First-principles data

With HSE06, we obtain for Sc3MoO6 [R-3] a largest atomic moment of 1.68 μB, a magnetisation of 0.00 T and a lead of parallel spins over the best other order of -4 meV per magnetic atom.